DFT results

## Sr2PtZn (space group R3m)
r2SCAN+SOC results
DOS near EF (about ±0.2 eV): 0.538 states/eV per atom